{"compound": "TeS3", "space_group": "Im-3m", "system": "(111) surface plane, 9.6 Å thin film", "method": "PBE", "avg. NN distance rNN [Å]": 2.397, "film thickness (nucleus to nucleus) [Å]": 9.567, "minimum atomic pair distance r_min [Å]": 2.204}
{"compound": "MgSnCTe", "space_group": "R3m", "system": "(11-20) surface plane, 5.8 Å thin film", "method": "PBE", "avg. NN distance rNN [Å]": 2.159, "film thickness (nucleus to nucleus) [Å]": 5.552, "minimum atomic pair distance r_min [Å]": 1.360}
{"compound": "Li9Al4", "space_group": "P-1", "system": "(100) surface plane, 13.0 Å thin film", "method": "PBE+D3(BJ)", "remark": "doubtful: it includes the strain energy of another functional's geometry", "surface energy γ [J/m2]": 1.22}
{"compound": "full-Heusler LiIrGa2", "system": "Ga-site Sn, 1/16 substitution", "method": "r2SCAN", "average DOS within approximately ±0.4 eV of the Fermi level [states/eV per atom]": 0.366}
{"compound": "Hf2ZrTiN4", "space_group": "P2/m", "system": "neutral Hf-on-Zr antisite, 32-atom cell", "method": "PBEsol", "average DOS within approximately ±0.4 eV of the Fermi level [states/eV per atom]": 0.376}
{"compound": "GeAsSe", "space_group": "Pnna", "system": "nanosheet, 1-layer slab", "method": "PBE+D3(BJ)", "cleavage energy [J/m2]": 0.36}
{"compound": "VFeB2", "space_group": "Amm2", "system": "(010) surface plane, 6.0 Å thin film", "method": "PBE", "calculated band gap [eV]": 0.00}
{"compound": "RuNi3", "space_group": "Pmmn", "method": "PET-OMat-S (machine-learned potential)", "softest optical mode frequency at q = 0 (negative if unstable) [cm^-1]": 134.1}